DFT results

compound & symmetry & method & bulk modulus [GPa] \\
\hline
tetragonal Ba2HfSe4 & I4/mmm & PET-OMAD-S+D3(BJ) (machine-learned potential) & 57 \\